crystal	space group	case	method	remark	energy of substitution [eV]
Zn3CdSe4	P-43m	In substituting for Cd, 1 in 4	DFT (PBE)	-	1.02
Ga1 In1 P2	Pm	C incorporated on the P sublattice (CP) (site 4 of 6), 1 in 12	PET-OMat-S (machine-learned potential)	-	2.71
tantalum disulfide	-	Bi incorporated on the Ta sublattice (BiTa) in a sheet, under +4% of biaxial strain in its plane, 1 in 12	DFT (PBE)	-	2.57
As1 Ga3 Sb2	Cm	Zn incorporated on the Ga sublattice (ZnGa) (next to 2 As and 2 Sb), 1 in 15	PBE+D3(BJ)	-	0.43
Na7Al3O8	P-1	Si substituting for Al (site 2 of 3), 1 in 6	DFT (PBEsol)	-	0.94
Ba2TiSnO6	P4mm	Bi substituting for Sn, 1 in 4	DFT (PBEsol)	-	2.83
Ge1 Si1	P3m1	S incorporated on the Ge sublattice (SGe) (site 3 of 6), 1 in 18	PET-OMat-S (machine-learned potential)	-	1.27
Mo1 S8 Sn3	R3̄m	Al incorporated on the Sn sublattice (AlSn), 1 in 6	DFT-LDA	-	-1.54
germanium nitride	I4̄3d	B incorporated on the Ge sublattice (BGe), 1 in 12	DFT (PBEsol)	-	0.19
Cd4Se3Te	P4/mmm	Cl substituting for Te, 1 in 4	DFT (PBEsol)	doubtful	-1.52
C1 Si3	P3m1	Al incorporated on the C sublattice (AlC) (site 1 of 2), 1 in 8	DFT (r2SCAN)	-	1.65
aurostibite (gold diantimonide)	-	Li incorporated on the Au sublattice (LiAu), 1 in 8	DFT-LDA	-	-0.04
Laves phase CsBi₂	-	Cd incorporated on the Bi sublattice (CdBi), 1 in 16	DFT (PBE)	doubtful: the k-mesh, or the interpolation on it, may be too coarse	0.50
In2GaAsSb2	P3m1	Si substituting for Sb (next to 1 Ga and 3 In), 1 in 12	DFT (PBE)	doubtful: it includes the strain energy of another functional's geometry	0.76
Ge1 Ir1 Pd1	P4/nmm	In incorporated on the Pd sublattice (InPd), 1 in 8	optB86b-vdW	doubtful: it includes the strain energy of another functional's geometry	-0.43
Ag3 Au3 Sn2	Amm2	Ni incorporated on the Au sublattice (NiAu) (site 2 of 2), 1 in 12	DFT (PBEsol)	doubtful: it includes the strain energy of another functional's geometry	0.42
In5AlN6	Cm	Hg substituting for In (site 4 of 5), 1 in 15	revTPSS	doubtful: it includes the strain energy of another functional's geometry	3.26
YScInN3	Imm2	Sn substituting for In, 1 in 9	PET-OMat-S (machine-learned potential)	-	0.27
trigonal tellurium	P3₁21	substitutional Bi dopant (BiTe), 1 in 27	PBE+D3(BJ)	doubtful	-0.24
Cd6S5Se	P-3m1	P substituting for S (site 2 of 3), 1 in 15	MACE-MPA-0 (machine-learned potential)	-	1.60
InGaAl3As5	R3m	Sn substituting for In, 1 in 4	PET-OMat-S (machine-learned potential)	-	0.44
Ge3 Hf3 N8	Imm2	C incorporated on the N sublattice (CN) (next to 2 Ge and 2 Hf), 1 in 16	r2SCAN+D3(BJ)	-	3.49
niobium disilicide	P3₁12	Ta incorporated on the Nb sublattice (TaNb), 1 in 9	DFT-LDA	doubtful: it includes the strain energy of another functional's geometry	0.22
N2 Nb1 Ta1	P6̄	B incorporated on the N sublattice (BN), 1 in 18	DFT (PBEsol)	-	2.85